Calculated properties

Be2ZnHgS4 (P-42m) by r2SCANh -> V/N 18.2 Å^3/atom
rhombohedral Ge2InSbSe5 (R3m, No. 160) by r2SCAN+rVV10 -> formation energy from the elements -0.32 eV/atom
orthorhombic LaCoSi2 (lanthanum cobalt silicide) (Cmcm, No. 63) by HSE (remark: doubtful) -> V/N 18.6 Å^3/atom
orthorhombic SrO2 (strontium peroxide) (Pna21, No. 33) by HSE06+BSE -> lowest direct exciton binding energy 2.518 eV, energy of the first bright exciton 5.005 eV, real part of the complex refractive index at 589 nm with excitonic effects 1.824